Computed values

crystal, symmetry, system, functional, remark, result
ZrMoS2Te2, "Cm, monoclinic", -, HISS, -, calculated band-gap energy 0.0 eV
KSb2Se4, P-1, "neutral Se-on-Sb antisite (5-fold site), 28-atom cell, from the pure elements", r²SCAN, doubtful: it includes the strain energy of another functional's geometry, formation energy E_f 1.7 eV
3R-copper gallium oxide, -, "(10-10) slab, 6.0 Å thin film", r²SCAN+D4, -, electron work function 6.0 eV
TaN, I41md, "(110) surface, 9.2 Å film", GGA-PBEsol, -, surface energy 3.3 J/m2
BaCa2MgSe4, "Cmcm, orthorhombic", "substitutional Br on the Se site (next to 4 Ca), 1 out of 16", GGA-PBEsol, -, substitutional energy 0.3 eV
InAuNiSn, C2/m, "(010) surface, 6.2 Å film", HSE, -, calculated band-gap energy 0.0 eV
Fe2P-type dicobalt phosphide, -, "substitutional Ni on the Co site (4-fold site), 1 out of 18", MACE-MPA-0 (machine-learned potential), -, substitutional energy 0.1 eV
KFeAgF6, "C2, monoclinic", "neutral vacancy on the F sublattice (site 3 of 3), supercell of 27 atoms", TASK, "doubtful: the cells may be in different spin or electronic states, so their differences needn't come from the stated change", cell spin magnetic moment 15 μ_B